Within r2SCAN+U, MnP2O6 (space group C2/c) is found to have an electron density of states mass of 0.51 m_e, an effective density of conduction states at 300 K of 9.1e+18 per cm³, a distance to the next conduction band of its spin of 0.63 eV, a hole mass of 47 m_e, a hole density of states mass of 22 m_e and an effective density of valence states at 300 K of 2.5e+21 per cm³.